First-principles data

formula	symmetry	system	method	remark	result
Ge vacancy near the SiO2/Si0.5Ge0.5(001) interface (Si0.5Ge0.5 strained to Si)	-	2.1 Å deep in Si0.5Ge0.5 from interface 1, site coordinated by 2 Ge and 2 Si	hybrid DFT (HSE06)	one site in one model; the defect moves or rebonds away from this site; its rebonding leaves an atom further out short of a bond	net magnetic moment (spin only) in charge state -2 0.00 μ_B; nearest Si–Si spacing across the vacancy for q = -2 2.40 angstrom
NbAs	I41md	free-standing 1.13 nm thick (112) film, 10 atomic layers, unlike faces with the top one Nb-terminated, with 3.2 O atoms/nm² adsorbed in an ordered layer on the top face	PBEsol on rescaled r2SCAN geometries	this method missed its lab check on elements' work functions	WF (avg. of top and bottom faces) 4.58 eV